Calculated properties

Crystal	System	Theory	Remark	Si 2p BE shift vs. the same atom without the defect [eV]
SiO₂ on 4H-SiC(0001) and (000-1)	Si atom (bonded to 3 C at 1.94 to 1.96 Å and 1 Si at 2.59 Å; 1.6 Å from the defect's centre; 0.5 Å into the 4H-SiC from the interface at the Si face (0001) of 4H-SiC) at an O vacancy with added F (charge -1; 0.8 Å into the amorphous SiO2 from the interface at the Si face (0001) of 4H-SiC) in a stack	r2SCAN ΔSCF on HSE06 geometries	atoms' shifts narrowly missed their lab check; one small model of the interface; the passivant doesn't stay bonded at the defect; the frozen core made Si's shifts 12% too large in test molecules	-1.01